DFT results

Q: What does DD-RSH-CAM give for α-boron (pressurized to 2.5 GPa)?
A: The calculated energy gap is 2.08 eV.
Experimentally, B (phase not stated) at ambient pressure has a band gap of 1.55 eV (298 K).

Task: estimate the HSE06+D3(BJ) result for InSbS3 in Cmc21 (-1.2% uniaxial strain along [010]).
Answer: lowest optical phonon frequency at Γ (imaginary shown as negative) 35.75 cm^-1